Q: What does PBEsol on r2SCAN geometries give for Ga on Ni's site in amorphous Ni60Nb40 (mean over sites) (remark: not checked against measurements; a learned potential made the glass; only 2 sites gave a value; sites were chosen for an easy hop of the host's atom)?
A: The solute–vacancy binding energy for an adjacent Ni vacancy (positive = attraction) is 0.15 eV and the jump barrier into an adjacent nickel vacancy is 0.10 eV.